Q: What does PBE give for tetragonal Fe2TcSi [No. 139]?
A: The magnetization M is 0.7 μB per atom.

Task: estimate the r2SCAN+U result for monoclinic lead cobalt tungstate [No. 12].
Answer: magnetization M 0.0 μB per atom

Q: What does rev-vdW-DF2 give for trigonal HgCdOCl2 [No. 156]?
A: The magnetization M is 0.0 μB per atom.

Task: estimate the r2SCAN result for ScZrRh6Be [F-43m].
Answer: magnetization M 0.0 μB per atom

Q: What does PBE give for monoclinic RbMnCl4 [No. 6]?
A: The magnetization M is 0.7 μB per atom.

Q: What does r2SCAN+rVV10 give for rhombohedral NaMgAs [No. 166]?
A: The magnetization M is 0.0 μB per atom.

Task: estimate the r2SCAN result for cubic germanium dioxide [No. 217].
Answer: magnetization M 0.0 μB per atom

Q: What does r2SCAN give for monoclinic barium titanate [No. 5]?
A: The magnetization M is 0.0 μB per atom.

Task: estimate the r2SCAN result for Mo6Co7 [R-3m] (remark: the magnetic order is undecided).
Answer: magnetization M 0.9 μB per atom

Task: estimate the r2SCANh result for hexagonal Mg9B2N8 [No. 194].
Answer: magnetization M 0.0 μB per atom

Task: estimate the r2SCAN+rVV10 result for trigonal AlSn2PO6 [No. 163].
Answer: magnetization M 0.0 μB per atom

Task: estimate the PBE result for orthorhombic TlTaS3 [No. 62].
Answer: magnetization M 0.0 μB per atom

Q: What does HSE06 give for orthorhombic BaSmCuS3 [No. 63] (remark: 4f moments left out)?
A: The magnetization M is 0.0 μB per atom.

Q: What does r2SCAN+U give for tetragonal NaMn4O8 [No. 84] (remark: the magnetic order is undecided)?
A: The magnetization M is 0.0 μB per atom.

Task: estimate the r2SCAN result for monoclinic PbCr2Se4 [No. 10].
Answer: magnetization M 0.9 μB per atom

Task: estimate the r2SCAN result for tetragonal CsLi3Cl4 [No. 119].
Answer: magnetization M 0.0 μB per atom

Task: estimate the PBE result for orthorhombic TbCuGa [No. 62] (remark: 4f moments left out).
Answer: magnetization M 0.0 μB per atom

Q: What does PBE give for hexagonal KPbBiF6 [No. 174]?
A: The magnetization M is 0.0 μB per atom.

Task: estimate the PBE result for Gd4O5Se [P-3m1].
Answer: magnetization M 0.0 μB per atom

Task: estimate the HSE06 result for trigonal calcium carbonate [No. 150].
Answer: magnetization M 0.0 μB per atom

Q: What does r2SCAN give for rhombohedral W5IrC4 [No. 166]?
A: The magnetization M is 0.0 μB per atom.

Task: estimate the r2SCAN result for Cs3Mg2F7 [I4/mmm].
Answer: magnetization M 0.0 μB per atom

Q: What does r2SCAN+rVV10 give for monoclinic Sr3Ge2As4 [No. 15]?
A: The magnetization M is 0.0 μB per atom.

Q: What does r2SCANh give for SrZn2N2 [P-3m1]?
A: The magnetization M is 0.0 μB per atom.